DFT results

PBE gives ScCo3Al9 (R32) a computed gap between filled and empty bands at the mesh's k-points, which can be wider than the band gap (0 if under 0.1 eV) of 0.00 eV. MACE-MPA-0 (machine-learned potential) predicts that W5Ge3Si7 (Fmm2) has a volume of 14.0 Å³/atom. LDA gives Pb3SnI8 (P3m1) (remark: doubtful: it includes the strain energy of another functional's geometry) an energy of formation of -0.91 eV/atom. PBEsol gives Mo (Fm-3m) a density of states at the Fermi level of 1.266 states/eV per atom and a mean Fermi velocity of 5.391 10⁵ m/s.